Calculated properties

| Compound | System | Theory | Remark | Mean radius R_1 of the first coordination shell of As [Å] | Shortest As nearest-neighbor distance [Å] | Longest first-neighbour distance around the arsenic atom [Å] | As off-centering distance [Å] | Average nearest-neighbor distance of the replaced atom in the undoped crystal [Å] |
|---|---|---|---|---|---|---|---|---|
| P63mc AlN containing 1.3×10²¹ cm⁻³ of As_N substitutional defects (2.78% of N sites) | ordered array of charge-neutral dopants, undoped r2SCAN cell parameters, dopant point group 3m | r2SCAN | not checked against measurements | 2.222 | 2.209 | 2.261 | 0.07 | 1.891 |